With r²SCAN, we obtain for an O atom (bonded to 1 In and 2 Ga; 2.75 Å from the defect) at an O vacancy with one H 2.5 Å away (charge -1; as H on metal; the missing O was bonded to 3 In; the metals nearest to the vacant site are In at 1.6 Å, In at 1.9 Å, In at 2.2 Å, Ga at 3.2 Å and In at 3.5 Å) in amorphous In-Ga-O with In:Ga = 1:1 (remark: such values missed their lab check; a learned potential made the glass; metals trap two of the electrons, and in HSE06 such forms are almost never as stable as charge +1) a ¹⁷O C_Q of 6.00 MHz and an electric-field-gradient (EFG) asymmetry η of 0.45.

Calculations on an O atom (bonded to 1 In, 1 Ga and 1 Zn; to 1 In, 1 Ga and 2 Zn without the defect; 3.64 Å from the defect) at interstitial H (charge -1; as a hydroxyl; nearest metals Zn at 2.6 Å, Zn at 2.7 Å, In at 2.7 Å, Ga at 3.0 Å and Zn at 3.2 Å) in amorphous In-Ga-Zn oxide (In:Ga:Zn = 2:1:2) with r²SCAN (remark: such values missed their lab check; a learned potential made the glass; it may ionize in a larger cell; metals trap two of the electrons, and in HSE06 such forms are almost never as stable as charge +1; includes a lasting rearrangement of the glass) yield a ¹⁷O C_Q of 4.98 MHz and an electric-field-gradient (EFG) asymmetry η of 0.75.

Calculations on an O atom (bonded to 3 Ga; 2.25 Å from the defect) at an O vacancy (charge +2; the missing O was bonded to 2 Ga and 1 Zn; nearest metals Ga at 2.3 Å, Ga at 2.5 Å, Ga at 2.6 Å, Zn at 3.1 Å and Ga at 3.4 Å) in amorphous Ga-Zn-O with Ga:Zn = 2:1 with r²SCAN (remark: such values missed their lab check; a learned potential made the glass) yield a ¹⁷O C_Q of 6.71 MHz and an electric-field-gradient (EFG) asymmetry η of 0.16.

Calculations on an O atom (bonded to 3 Ga; 3.46 Å from the defect) at an O vacancy (charge 0; the missing O was bonded to 3 Ga; nearest metals Ga at 1.6 Å, Ga at 1.7 Å, Ga at 2.3 Å, Ga at 2.9 Å and Ga at 3.1 Å) in amorphous In-Ga-O with In:Ga = 1:2 with LAK on r2SCAN geometries (remark: such values missed their lab check; a learned potential made the glass) yield a ¹⁷O C_Q of 4.54 MHz.

Calculations on an O atom (bonded to 3 Ga at 1.84 to 1.97 Å) in amorphous Ga-Zn oxide (Ga:Zn = 5:1) (defect-free, quenched sample 3) with r2SCAN with semicore states (remark: such values missed their lab check; a learned potential made the glass) yield a ¹⁷O C_Q of 5.70 MHz.

Calculations on an O atom (bonded to 2 Ga and 1 Zn; 1.98 Å from the defect) at an O vacancy (charge +2; the missing O was bonded to 2 Ga and 1 Zn; nearest metals Ga at 1.8 Å, Zn at 2.5 Å, Ga at 2.6 Å, Ga at 2.7 Å and Ga at 3.4 Å) in amorphous Ga-Zn-O with Ga:Zn = 1:1 with LAK on r2SCAN geometries (remark: such values missed their lab check; a learned potential made the glass; includes a lasting rearrangement of the glass) yield a ¹⁷O C_Q of 5.27 MHz.

Calculations on an O atom (bonded to 1 In and 2 Ga; 3.69 Å from the defect) at an O vacancy holding one H (charge -1; as H on metal; the missing O was bonded to 1 In and 2 Ga; nearest metals Ga at 1.8 Å, Ga at 2.0 Å, In at 2.5 Å, Zn at 3.3 Å and Ga at 3.4 Å) in amorphous InGaZnO_x (In/Ga/Zn molar ratio 1/4/1) with LAK on r2SCAN geometries (remark: such values missed their lab check; a learned potential made the glass; it may ionize in a larger cell; metals trap two of the electrons, and in HSE06 such forms are almost never as stable as charge +1) yield a ¹⁷O C_Q of 5.98 MHz.

With LAK on r2SCAN geometries, we obtain for an O atom (bonded to 2 Ga and 1 Zn; 3.09 Å from the defect) at an O vacancy (charge +2; the missing O was bonded to 1 In and 2 Ga; nearest metals In at 1.9 Å, Ga at 2.2 Å, Ga at 2.7 Å, Ga at 3.4 Å and Ga at 3.5 Å) in amorphous InGaZnO_x (In/Ga/Zn molar ratio 3/2/1) (remark: such values missed their lab check; a learned potential made the glass; includes a lasting rearrangement of the glass) a ¹⁷O C_Q of 4.66 MHz.

Calculations on an O atom (bonded to 2 In and 1 Ga; 3.70 Å from the defect) at an O vacancy holding one H (charge -1; as H on metal; the missing O was bonded to 4 In; nearest metals In at 2.1 Å, In at 2.2 Å, In at 2.3 Å, In at 2.4 Å and Ga at 2.7 Å) in amorphous In-Ga-O with In:Ga = 2:1 with HSE06 on r2SCAN geometries (remark: such values missed their lab check; a learned potential made the glass; it may ionize in a larger cell; metals trap two of the electrons, and in HSE06 such forms are almost never as stable as charge +1) yield a ¹⁷O C_Q of 5.46 MHz.

With r²SCAN, we obtain for an O atom (bonded to 3 In; to 3 In and 1 Ga without the defect; 2.68 Å from the defect) at an O vacancy (charge +2; the missing O was bonded to 4 In; nearest metals In at 2.2 Å, In at 2.6 Å, In at 2.7 Å, In at 3.1 Å and In at 3.6 Å) in amorphous InGaZnO_x (In/Ga/Zn molar ratio 3/1/1) (remark: such values missed their lab check; a learned potential made the glass) a ¹⁷O C_Q of 4.16 MHz and an electric-field-gradient (EFG) asymmetry η of 0.46.

With HSE06 on r2SCAN geometries, we obtain for an O atom (bonded to 2 In and 2 Zn; 3.41 Å from the defect) at interstitial H (charge -1; as a hydroxyl; nearest metals Zn at 2.2 Å, In at 2.3 Å, In at 2.4 Å, In at 2.6 Å and Zn at 2.7 Å) in amorphous In-Zn oxide (In:Zn = 2:1) (remark: such values missed their lab check; a learned potential made the glass; it may ionize in a larger cell; metals trap two of the electrons, and in HSE06 such forms are almost never as stable as charge +1; includes a lasting rearrangement of the glass) a ¹⁷O C_Q of -1.96 MHz.

With r2SCAN with semicore states, we obtain for an O atom (bonded to 1 In and 3 Zn at 1.92 to 2.27 Å) in amorphous In-Ga-Zn oxide (In:Ga:Zn = 1:1:4) (defect-free, quenched sample 5) (remark: such values missed their lab check; a learned potential made the glass) a ¹⁷O C_Q of -2.51 MHz.

Calculations on an O atom (bonded to 2 Ga; to 3 Ga without the defect; 3.12 Å from the defect) at an O vacancy holding one H (charge +1; as H on metal; the missing O was bonded to 3 Ga; nearest metals Ga at 1.9 Å, Ga at 2.2 Å, Ga at 2.2 Å, Ga at 3.2 Å and Ga at 3.4 Å) in amorphous Ga2O3 with r²SCAN (remark: such values missed their lab check; a learned potential made the glass) yield a ¹⁷O C_Q of -4.82 MHz and an electric-field-gradient (EFG) asymmetry η of 0.83.

With LAK on r2SCAN geometries, we obtain for an O atom (bonded to 3 In at 2.07 to 2.11 Å) in amorphous In2O3 (defect-free, quenched sample 5) (remark: such values missed their lab check; a learned potential made the glass) a ¹⁷O C_Q of 5.67 MHz.

With HSE06 on r2SCAN geometries, we obtain for an O atom (of a hydroxyl; neighbours Zn at 1.99 Å (which has 4 O), Zn at 2.00 Å (4 O), Zn at 2.15 Å (4 O); H at 0.987 Å; 0.99 Å from the defect) at interstitial H (charge +1; as a hydroxyl; nearest metals Zn at 2.3 Å, Zn at 2.5 Å, Zn at 2.5 Å, In at 2.6 Å and Zn at 2.7 Å) in amorphous In-Zn-O with In:Zn = 1:2 (remark: such values missed their lab check; a learned potential made the glass; the sign means little, as η is near 1) a ¹⁷O C_Q of 4.54 MHz and an electric-field-gradient (EFG) asymmetry η of 0.99.

Calculations on an O atom (bonded to 4 In; 2.90 Å from the defect) at an O vacancy (charge 0; the missing O was bonded to 3 In and 1 Ga; nearest metals Ga at 1.7 Å, In at 1.9 Å, In at 2.4 Å, In at 2.9 Å and In at 3.5 Å) in amorphous InGaZnO_x (In/Ga/Zn molar ratio 10/1/1) with HSE06 on r2SCAN geometries (remark: such values missed their lab check; a learned potential made the glass) yield a ¹⁷O C_Q of 2.32 MHz.

Calculations on an O atom (bonded to 3 Ga; 3.88 Å from the defect) at an O vacancy holding two H (charge +2; as one H on metal and a hydroxyl; the missing O was bonded to 2 In, 1 Ga and 1 Zn; nearest metals Zn at 2.0 Å, In at 2.2 Å, In at 2.3 Å, Ga at 2.5 Å and In at 3.4 Å) in amorphous InGaZnO_x (In/Ga/Zn molar ratio 1/2/1) with HSE06 on r2SCAN geometries (remark: such values missed their lab check; a learned potential made the glass) yield a ¹⁷O C_Q of 4.50 MHz.

With r2SCAN with semicore states, we obtain for an O atom (bonded to 1 In and 3 Zn at 1.92 to 2.27 Å) in amorphous In-Zn-O with In:Zn = 1:1 (defect-free, quenched sample 6) (remark: such values missed their lab check; a learned potential made the glass) a ¹⁷O C_Q of -3.01 MHz.

With LAK on r2SCAN geometries, we obtain for an O atom (neighbours Ga at 1.86 Å (which has 4 O), Ga at 1.92 Å (5 O), In at 2.12 Å (5 O); 3.59 Å from the defect) at an O vacancy (charge 0; the missing O was bonded to 1 In and 2 Ga; nearest metals Ga at 1.5 Å, In at 1.8 Å, Ga at 2.3 Å, Ga at 3.2 Å and Ga at 3.4 Å) in amorphous In-Ga-O with In:Ga = 1:5 (remark: such values missed their lab check; a learned potential made the glass; the sign means little, as η is near 1) a ¹⁷O C_Q of -2.74 MHz and an electric-field-gradient (EFG) asymmetry η of 0.91.

Calculations on an O atom (bonded to 3 In and 1 Zn; 3.47 Å from the defect) at an O vacancy (charge +2; the missing O was bonded to 3 In and 1 Zn; nearest metals In at 2.2 Å, In at 2.4 Å, In at 2.4 Å, Zn at 2.9 Å and Ga at 3.5 Å) in amorphous InGaZnO_x (In/Ga/Zn molar ratio 2/1/1) with r²SCAN (remark: such values missed their lab check; a learned potential made the glass; includes a lasting rearrangement of the glass; the sign means little, as η is near 1) yield a ¹⁷O C_Q of -2.19 MHz and an electric-field-gradient (EFG) asymmetry η of 0.95.

Calculations on an O atom (bonded to 3 In and 1 Zn at 1.98 to 2.25 Å) in amorphous InGaZnO_x (In/Ga/Zn molar ratio 5/1/6) (defect-free, quenched sample 7) with LAK on r2SCAN geometries (remark: such values missed their lab check; a learned potential made the glass) yield a ¹⁷O C_Q of 1.77 MHz.

Calculations on an O atom (bonded to 3 In and 1 Zn; 3.66 Å from the defect) at an O vacancy (charge +2; the missing O was bonded to 3 In and 1 Zn; nearest metals In at 2.0 Å, Zn at 2.3 Å, In at 2.4 Å, In at 2.7 Å and In at 3.5 Å) in amorphous In-Zn oxide (In:Zn = 1:3) with r²SCAN (remark: such values missed their lab check; a learned potential made the glass; includes a lasting rearrangement of the glass) yield a ¹⁷O C_Q of -1.95 MHz and an electric-field-gradient (EFG) asymmetry η of 0.23.

With LAK on r2SCAN geometries, we obtain for an O atom (bonded to 1 In and 3 Zn; 2.89 Å from the defect) at an O vacancy holding one H (charge +1; as H on metal; the missing O was bonded to 4 Zn; nearest metals Zn at 1.8 Å, Zn at 2.1 Å, Zn at 2.7 Å, Zn at 2.8 Å and Ga at 3.5 Å) in amorphous InGaZnO_x (In/Ga/Zn molar ratio 1/3/6) (remark: such values missed their lab check; a learned potential made the glass) a ¹⁷O C_Q of -1.24 MHz.

Calculations on an O atom (bonded to 2 In and 1 Ga at 1.85 to 2.16 Å) in amorphous InGaZnO_x (In/Ga/Zn molar ratio 2/3/1) (defect-free, quenched sample 8) with LAK on r2SCAN geometries (remark: such values missed their lab check; a learned potential made the glass) yield a ¹⁷O C_Q of 4.54 MHz.

With HSE06 on r2SCAN geometries, we obtain for an O atom (bonded to 1 In and 2 Ga; 3.55 Å from the defect) at interstitial H (charge +1; as a hydroxyl; nearest metals Zn at 2.2 Å, Zn at 2.4 Å, In at 2.6 Å, Zn at 2.6 Å and Ga at 2.9 Å) in amorphous InGaZnO_x (In/Ga/Zn molar ratio 1/3/2) (remark: such values missed their lab check; a learned potential made the glass) a ¹⁷O C_Q of 5.02 MHz.

Calculations on an O atom (bonded to 1 Ga and 2 Zn; 3.80 Å from the defect) at interstitial H (charge +1; as a hydroxyl; nearest metals In at 2.7 Å, In at 2.8 Å, Zn at 2.9 Å, Zn at 2.9 Å and Ga at 3.1 Å) in amorphous InGaZnO_x (In/Ga/Zn molar ratio 1/1/2) with r²SCAN (remark: such values missed their lab check; a learned potential made the glass) yield a ¹⁷O C_Q of 2.92 MHz and an electric-field-gradient (EFG) asymmetry η of 0.46.

Calculations on an O atom (bonded to 3 Zn; 3.14 Å from the defect) at an O vacancy holding two H (charge 0; as two H on metals; the missing O was bonded to 1 Ga and 3 Zn; nearest metals Zn at 2.0 Å, Ga at 2.2 Å, Zn at 2.3 Å, Zn at 2.3 Å and Ga at 3.3 Å) in amorphous Ga-Zn-O with Ga:Zn = 1:2 with HSE06 on r2SCAN geometries (remark: such values missed their lab check; a learned potential made the glass) yield a ¹⁷O C_Q of 4.42 MHz.

With LAK on r2SCAN geometries, we obtain for an O atom (bonded to 2 In and 2 Zn; 3.60 Å from the defect) at an O vacancy holding one H (charge -1; as H on metal; the missing O was bonded to 3 In and 1 Zn; nearest metals In at 2.1 Å, In at 2.1 Å, In at 2.4 Å, Zn at 2.4 Å and Zn at 3.0 Å) in amorphous InGaZnO4 (remark: such values missed their lab check; a learned potential made the glass; it may ionize in a larger cell; metals trap two of the electrons, and in HSE06 such forms are almost never as stable as charge +1) a ¹⁷O C_Q of -2.56 MHz.

Calculations on an O atom (bonded to 4 In at 2.10 to 2.31 Å) in amorphous In-Zn-O with In:Zn = 5:1 (defect-free, quenched sample 6) with LAK on r2SCAN geometries (remark: such values missed their lab check; a learned potential made the glass) yield a ¹⁷O C_Q of -1.95 MHz.

Calculations on an O atom (of a hydroxyl; neighbours Ga at 1.90 Å (which has 4 O), Zn at 2.19 Å (4 O), Zn at 2.41 Å (4 O); H at 0.991 Å; 0.99 Å from the defect) at interstitial H (charge +1; as a hydroxyl; nearest metals Zn at 2.4 Å, Ga at 2.5 Å, Zn at 2.6 Å, Zn at 2.6 Å and Zn at 2.8 Å) in amorphous Ga-Zn-O with Ga:Zn = 1:5 with LAK on r2SCAN geometries (remark: such values missed their lab check; a learned potential made the glass; includes a lasting rearrangement of the glass) yield a ¹⁷O C_Q of -4.87 MHz and an electric-field-gradient (EFG) asymmetry η of 0.48.

With HSE06 on r2SCAN geometries, we obtain for an O atom (bonded to 3 In and 1 Zn; 2.47 Å from the defect) at an O vacancy holding one H (charge +1; as H on metal; the missing O was bonded to 3 In and 1 Zn; nearest metals Zn at 1.9 Å, In at 2.1 Å, In at 2.2 Å, In at 2.8 Å and Zn at 3.0 Å) in amorphous InGaZnO_x (In/Ga/Zn molar ratio 5/1/3) (remark: such values missed their lab check; a learned potential made the glass) a ¹⁷O C_Q of 4.48 MHz.